Task: estimate the r²SCAN result for Y2IrZn (Fm-3m).
Answer: L* 63, CIE 1976 a* coordinate 5, CIELAB b* -8 and chroma C* 9

Task: estimate the r²SCAN result for Na3LiH4 (Cmmm).
Answer: valence-band separation Ev1 − Ev2 0.18 eV